Simulation summary

According to r2SCAN meta-GGA, Zn at an Nb site in a-NbN (averaged over sites) (remark: not checked against measurements; a learned potential made the glass; only 1 site gave a value; sites were chosen for an easy hop of the host's atom) has a binding energy to a neighboring Nb vacancy (positive = attractive) of 0.10 eV, an E$_m$ (hop into adjacent Nb vacancy) of 0.14 eV and a ΔQ relative to Nb self-diffusion (ΔE$_m$ − E$_b$, vacancy mechanism, E$_b$ > 0 for attraction) of -1.96 eV.